| crystal | symmetry | case | functional | remark | result |
|---|---|---|---|---|---|
| OH-covered β-Ga₂O₃(010) with 5.8 terminal OH nm⁻² and 5.8 bridging OH nm⁻² | - | band of the antisymmetric Ga-O stretch of OH bonded to two Ga (mixed with the Ga-O stretch of OH bonded to Ga; 8 modes per cell), 1.4 nm² surface cell | DFT-PBEsol | such values missed their lab check in r2SCAN+rVV10; less sure, as it couples to atoms that were held | harmonic vibrational frequency (intensity-weighted average) 574 cm^-1 |
| x = 1.5 composition of a-SiOₓ modeled by Si₄₄O₆₆ | - | one Ar atom | r²SCAN+rVV10 | not checked against measurements; the glass is a bond-switching model | energy of solution at the energetically preferred site (w.r.t. the free gas, negative means bound, median of 5 model cells) -0.26 eV; zero-point-corrected solution energy at the lowest-energy site (gas-phase reference, negative when bound, median over 5 cells) -0.25 eV |
| ZnSnO₃ with an amorphous structure | - | reaction Sn-O + HF → Sn-F + H-O of one molecule with one Sn-O bond, at the bond with the most stable TS found | r²SCAN on r²SCAN+rVV10 geometries | barely checked against measurements; a learned potential made the glass; probably about 0.2 eV too low, to judge by coupled cluster on molecules; the search is unsure in glasses with a metal; the molecule may have easier ways to react; the attacked bond doesn't fully break | E_act with respect to the molecule's most favorable state next to the bond 0.25 eV |
| HfZrO4 | Pc | N on O's site next to Ta on Hf's site, polar orthorhombic phase, Hf and Zr in alternate (001) planes, charge -1, spin 1/2, on the O site with 2 Hf and 2 Zr at a mean 2.19 Å, about C1 symmetry, nucleus: Hf with 7 O at 2.03 to 2.29 Å, 3.82 Å from the atom with the most spin | DD-PBE0 on HSE06 geometries | - | atomic spin population (Voronoi partitioning) 0.003 electrons |
| rearranged form of amorphous SiO2 with OH, then modified (added HF: 0.7 per nm²) | - | recoil ejection of Si(OH)2 from the surface, kick along the outward normal to the group Si(OH)2 as a whole, which has 2 Si-O bonds to the surface and whose Si lies 2.52 Å below the highest atom, 1.45 nm² cell at 0 K, one trajectory after a recoil of 16.64 eV, the departing fragment being the kicked atoms with any ligands that hung on them, less any that have broken away | r²SCAN molecular dynamics | a learned potential made the glass | maximum backward pull on the departing fragment 6.76 eV/Å; rise of the departing fragment at the peak restoring force 1.00 Å |
| N₂H₄ adsorbate on Ir(211) with an existing adlayer of 1.6 C5H4Me per nm² | - | supercell area of 1.82 nm² | RPBE//rev-vdW-DF2 | the same calculation in rev-vdW-DF2 missed its lab check on clean surfaces; the clean surface's cell may differ in width | E_ads − E_ads(clean surface), positive if weaker 0.50 eV |
| InGaZnO₄ in the R3m structure with 11.1% Mn occupancy of the In positions (dopant density 1.4×10²¹ cm⁻³) | - | Ga and Zn ordered into separate layers, periodic impurities in the neutral charge state, lattice vectors from r2SCAN before doping, SOC off | TASK on r²SCAN geometries | not checked against measurements | projection of the CBM state onto Mn 0.7 %; CBM exchange splitting ΔEex (minority − majority) 0.027 eV |
| O vacancy with 2 N in place of 2 O beside it near the interface of amorphous HfO2 on monolayer WS2 | - | 1.1 angstroms inside the HfO₂ (amorphous) from interface 1 | HSE06+D3(BJ) | one site in one model; a metastable level; involves a charge at which two N have bonded as N2 or its anion; a nearby site is lower; a lower state of another sort isn't counted; includes a wider rearrangement of the stack; this method missed its lab check | Fermi level at the +3/+2 charge-state crossover, relative to the monolayer WS₂ VBM 1.32 eV |